| Formula | System | Theory | Einstein frequency along the stiffest axis (all other atoms fixed) [cm^-1] |
|---|---|---|---|
| h-BN | Al–N complex (AlB–NB), at the measured lattice, charge +2, C1 symmetry, atom: the defect's N, with 3 N as neighbours | RPBE | 1149 |